First-principles data

LaGaSe2 in P2_1/m; LDA (remark: doubtful: it includes the strain energy of another functional's geometry); heat of formation: -1.4 eV per atom
La2Ti4Pd3Rh in Amm2; r2SCAN; mean interatomic distance between palladium and its 5 nearest neighbouring atoms: 2.602 Å
CdSm2Y in P4mm; PET-OMat-S (machine-learned potential); VRH shear modulus G: 22.54 GPa; E_VRH: 56.93 GPa; elastic stiffness c11: 64.18 GPa; elastic stiffness c12: 24.78 GPa; elastic stiffness c13: 32.23 GPa; elastic stiffness c33: 53.74 GPa
ZrMn2O6 in P-31m, at p = 7.5 GPa; r2SCAN+rVV10 (remark: not the ground state); magnetization M: 0.7 Bohr magnetons per atom
NiAu2CuSn2 in Immm, under uniaxial strain of +2.25% in the [001] direction, other dimensions fixed; r2SCAN; average nearest-neighbor distance: 2.702 Å; shortest Ni nearest-neighbour distance: 2.740 Å; longest Ni bond length in the first coordination shell: 2.884 Å
Hg2Zn4Se3Te3 in P3m1; PET-OMAD-S (machine-learned potential) (remark: without LO-TO splitting); ω_max(Γ): 221 1/cm
RhCu4Al5 in P4/mmm; LDA; N(E) within ~0.2 eV of E_F: 0.293 states/eV per atom
La2CuNi2 in Immm; vdW-DF-C09; N(E) within ~0.2 eV of E_F: 0.796 states/eV per atom
hexagonal InGaO3 in P63/mmc, +1.6% biaxial strain in the (11-20) plane; PBEsol; min. optical phonon freq. at Γ (imag. as negative): 80.21 1/cm; mean phonon thermal conductivity κ_ph at a temperature of 300 K: 18.18 W/m-K; lattice thermal conductivity perpendicular to the c axis at room temperature: 19.49 W/m-K; c-axis lattice thermal conductivity at room temperature: 15.54 W/m-K; average lattice thermal conductivity of the isotopically pure crystal at room temperature: 18.25 W/m-K
ScNi4Al in Cmmm; r2SCAN; a-axis lattice constant: 4.803 Å; lattice constant b: 8.165 Å; cell length c: 3.977 Å; crystal density: 6.532 g/cm³; average nearest-neighbor distance: 2.437 Å; mean interatomic distance between aluminum and its 8 nearest neighbouring atoms: 2.397 Å
PtAg3 in Pm-3m, -1% uniaxial strain along [001]; EAM (force field); volume: 16 A^3/atom
NaAgGa2Te4 in I-4; PBEsol; heat of formation: -0.4 eV per atom
Y2In in P6_3/mmc, ε_[1-100] = +2.4%, uniaxial; PBEsol; N(E) within ~0.2 eV of E_F: 1.345 states/eV per atom; E(ε) − E(0): 2.007 meV atom⁻¹; longitudinal stress in uniaxial tension (+) or compression (−): 1.042 GPa
Mg2CdSc6In3 in C2/m, biaxially strained by -1.2% in the (100) plane; PBEsol; volume: 21 A^3/atom
Sc2Au4Cu2B in I4/mmm; PBEsol; volume: 16 A^3/atom
ordered Sn0.125Si0.875 in P-4m2, biaxially strained by -0.5% in the (001) plane; HSE06; calculated minimum vertical band gap: 0.939 eV